Computed values

[r2SCAN molecular dynamics] structurally rearranged model of a-Si3N4 with F and NH species, one impact of a neutral 25 eV He atom, incident along the normal, on a line that passes 1.77 Å from H 0.7 Å above the top and 1.30 Å from N at the top, slab at 0 K, depths below the host's highest atom, negative above it (remark: one trajectory, not a mean; a learned potential made the glass): kinetic energy of the slab (at 111.1 fs) = 5.03 eV